Computed values

Formula & Space group & Theory & Formation energy [eV/atom] \\
\hline
ZrW3O8 & P63mc & r2SCAN & -2.4 \\
Ni4Ga3Si & R3 & r2SCAN & -0.4 \\